## substitutional Cu on the Ni sublattice at the Σ5 (310)/[001] STGB in fluorite NiSi2, solute on the Ni site 3.0 Å away from the interface plane, boundary area of 0.92 nm² per solute atom
r²SCAN results
remark: not checked against measurements
segregation energy E_seg (zero: solute substituting in bulk NiSi2, negative: bound): -0.14 eV

## B on a Si site at the Si-terminated NiSi2(111)/O-terminated α-quartz SiO2(0001) coincidence interface, one impurity atom per 0.88 nm², near-coincidence match of 7:4 surface cells, in-plane rotation 19.1°, misfit accommodated by straining SiO2 2.4% and 2.4%
r²SCAN results
remark: not checked against measurements; an idealized interface, with no sites tried inside the SiO2; the partner has distorted
solute binding energy at the most stable site relative to a substitutional site in bulk NiSi2, negative if bound: -1.05 eV

## P on the Ni site at the CSL interface between Si-terminated NiSi2(111) and Ta-terminated TaN(0001) in the WC structure, one impurity atom per 0.88 nm², near-coincidence match of 7:12 surface cells, in-plane rotation 10.9°, misfit accommodated by straining TaN -1% and -1%
RPBE results
remark: not checked against measurements; an idealized interface, with no sites tried inside the TaN; the solute relaxes over 1 Å off that site
solute binding energy at the most stable site relative to a substitutional site in bulk NiSi2, negative if bound: -1.43 eV

## Cu substituting for Si at the coincidence interface of Si-terminated NiSi2(111) with Ti-terminated TiN(111), substituting on the most compressed Si site, one solute atom per 0.88 nm², matched at 7:12 surface cells, rotated by 10.9°, TiN strained by -2.8% and -2.8%
r²SCAN results
remark: not checked against measurements; an idealized interface, with no sites tried inside the TiN
segregation energy E_seg (zero: solute substituting in bulk NiSi2, negative: bound): 0.57 eV